Computed values

| crystal | symmetry | case | theory | remark | net magnetization [μ_B/atom] | measured |
|---|---|---|---|---|---|---|
| CrMnPd6 | P4/mmm, no. 123 | - | DFT (PBEsol) | - | 0.8 | - |
| IrSe4V | C2/m, no. 12 | - | hybrid DFT (HSE06) | - | 0.1 | - |
| Mn4Ni5 | I4/mmm | - | HISS | not the ground state | 2.1 | - |
| O4V2Zn | R3m, no. 160 | ↑↓↑↓ spin stacking of (11-20) planes | vdW-DF2 | doubtful: the cells may be in different spin or electronic states, so their differences needn't come from the stated change | 0.0 | - |
| AsCo2Ni9 | P4/mmm, no. 123 | biaxial ε∥ = -1.6%, (001) plane | DFT (r2SCAN) | - | 0.8 | - |
| Co4HfIn4Pt4Zr3 | P-43m, no. 215 | tetrahedral spin order | HISS | - | 0.0 | - |
| Fe4MnNiPd2 | P4/mmm, no. 123 | +2.4% strain applied along the [100] axis | DFT (r2SCAN) | - | 2.1 | - |
| V4ZrS10 | P-3m1 | on the lattice of Hf4ZrS10 | TASK | - | 0.3 | - |
| Co2SnTi | P4/mmm, no. 123 | biaxial ε∥ = -1%, (001) plane | DFT (r2SCAN) | - | 0.5 | unstrained Co2SnTi (Fm-3m): saturation moment per atom 0.5 μB (low temperature compared to Tc, SQUID magnetometry) |
| Au2InMn | Pmmm, no. 47 | - | DFT (r2SCAN) | - | 0.0 | - |
| B2Fe2Mg | I4/mmm, no. 139 | - | hybrid DFT (HSE06) | - | 0.0 | - |
| Ca2MgRhO6 | R-3 | -3.6% biaxial strain in the (0001) plane | rSCAN | not the ground state | 0.0 | - |